formula & space group & system & theory & result \\
\hline
FeCu2Al4 intermetallic & I4/mmm & (101) surface plane, d_slab = 11.5 Å & r²SCAN & surface energy σ 1.6 J/m^2 \\
Cs2IrOCl5 & Cmcm & N substituting for O, 1 in 4 & r²SCAN & lattice parameter along the a axis 7.168 Å; unit-cell edge length b 16.67 Å; lattice parameter c 8.675 Å; mean separation between the doped site and its nearest neighbour (NN) 1.721 Å; volume change per atom -0.036 % \\